HSE run on C3N6Y2 (space group C2/m) finished: conduction-band effective mass = 0.79 m0
GGA-PBEsol run on ordered Sc0.5In0.5N (space group P3m1), -2.4% uniaxial strain along [0001] finished: conduction-band effective mass = 0.18 m0